Computed values

Within rev-vdW-DF2, solid Ga(C6H14NS)2Cl (C6H14NS has SMILES CN(C)CC(C)(C)[S-]) (molecular crystal, space group P212121, 4 formula units per primitive cell, hypothetical packing copied from the In analogue) is found to have a nearest Ga–C distance between neighboring molecules of 4.26 Å.

One HF molecule in hydrogenated amorphous silicon carbonitride (a-SiCN:H, 39 at.% H, Si36N22C28H54 cell) (at the bottleneck of one simulation cell, centered 1.91 Å from the nearest atom of the unperturbed glass, shortest guest–host contact H···H 1.88 Å) was studied in r2SCAN+rVV10 (remark: not checked against measurements; the glass is a bond-switching model; for the intact gas, which may also react with the glass), where its percolation barrier for permeation through the glass, measured from the free gas equals -0.19 eV, its migration energy E_m (deepest site to the peak of the lowest-barrier path across the glass) equals 0.61 eV and its zero-point vibrational energy correction to the permeation barrier height equals 0.03 eV.

ZrO2 in the tetragonal P42/nmc structure with Gd replacing 6.25% of the cations, charge-balanced by vacancies on 1.56% of the O sites (on a (111) polar-phase template at -3% epitaxial strain, in its own energetically favored orientation, one Zr30Gd2O63 quasirandom configuration) was studied in r2SCAN+rVV10 (remark: the tetragonal cell is distorted, and is tetragonal only on average), where its effective CN of Gd equals 7.6, its average first-shell bond length of Gd equals 2.345 Å, its effective CN of Zr equals 6.4, its average first-shell bond length of Zr equals 2.134 Å, its effective CN of O equals 3.3 and its average first-shell bond length of O equals 2.144 Å.

An O atom (in ClMoO2; bonded to Mo; accepting an H bond from S; one of 2 alike) of the adsorbed product of the step S-H* + MoO2Cl2 → S-MoO2Cl* + HCl on zinc-blende ZnS(110), with one H2S for each top Zn, a third of them split into SH and H (surface concentration Γ = 0.82 nm⁻²) was studied in r2SCAN on r2SCAN+rVV10 geometries (remark: the surface is metastable, as it has a lower form; the product may have lower forms; less sure, as electrons probably drifted into a level that the hole pulls down), where its final-state partial charge on O from Bader analysis, including the charge of the core hole equals -0.58 e and its gain in QTAIM electron population of the adsorbate due to the core hole (exaggerates the charge transfer) equals 0.43.

Within RPBE, silver (Fm-3m, No. 225) is found to have a crystal binding energy relative to isolated atoms of 2.02 eV per atom. In experiments on it, the cohesive energy is 284.6 kJ/mol (fcc).

Within B2GP-PLYP-D3(BJ)//ωB97X-D3(BJ), the gas-phase dissociation SnHEt → SnH + C2H5 (remark: not checked against measurements) is found to have a bond dissociation energy D_0 of 2.10 eV.

N-doped amorphous In-Ga-O (one N_O, In:Ga = 3:1) (O site, original bond lengths 1.95 Å (Ga) and 2.14, 2.26, 2.45 Å (In)) was studied in HSE (remark: a learned potential made the glass; not checked against measurements, and a related check on crystals missed; a single hole may be bound too weakly; one site in one model), where its transition level ε(1+/0) measured down from the CBM equals 0.51 eV, its transition level ε(0/1-) measured down from the CBM equals 0.78 eV, its transition level ε(1+/0) measured from the VBM equals 1.76 eV and its transition level ε(0/1-) measured from the VBM equals 1.50 eV.

MeSO3H adsorbed on bare Cu(111) (coverage 1.14 per nm², intact) was studied in r2SCAN+rVV10, where its surface distortion energy equals 0.04 eV, its molecular deformation energy on adsorption equals 0.10 eV, its adsorbate-slab interaction energy, excluding deformation energies equals -0.85 eV and its nonlocal correlation contribution to the adsorption energy (dispersion) equals -0.32 eV.

Within HSE, an adsorbed H atom adjacent to vanadium substituting for Mo in an isolated 2H-MoTe2 monolayer (remark: the same atoms are lower as another defect; such sites, shapes and spins missed their lab check) is found to have a nearest-neighbor H–Te distance in charge state -1 of 1.68 Å, a vertical distance of H above the outermost atomic plane, charge -1 of 1.36 Å, a Bader (QTAIM) charge of the H atom, q = -1 of -0.21 e, a nearest-neighbor V–Te distance in charge state -2 of 2.69 Å, a Bader (QTAIM) charge of the V atom, q = -2 of 1.09 e and a nearest-neighbor H–Te distance in charge state -2 of 1.69 Å.

Within HSE06 on r2SCAN+rVV10 geometries, a t-ZrO2 (112) slab in vacuum (P42/nmc, 8 cation layers) (clean slab, indexed to a 3.6 × 3.6 × 5.2 Å bulk cell) (remark: this method missed its lab check; it may have no barrier to the lower form; only metastable; the k-mesh can miss a band edge) is found to have an E_vac − E_VBM(bulk) averaged over both surfaces of 6.90 eV.

the gas-phase dissociative electron attachment e⁻ + RuF2(CO) → RuF(CO)⁻ + F was studied in B2GP-PLYP-D3(BJ)//ωB97X-D3(BJ) (remark: not checked against measurements), where its thermochemical threshold E_th(0 K) equals 1.66 eV.

Within one-shot HSE06 on r2SCAN+rVV10 orbitals and geometries, an isolated AlN(0001) slab of 6 cation planes built from the P6_3mc wurtzite phase (2 by 2 cell, the positive face taking up 3 F⁻ and the negative face the same number of H⁺ for every 33 Å²) (remark: this method missed its lab check; sensitive to the arrangement of H; the k-mesh can miss a band edge) is found to have a bulk-referenced ionization potential of the positively polarized surface of 10.20 eV and a bulk-based ionization potential (IP) of the negative polar face of 4.82 eV.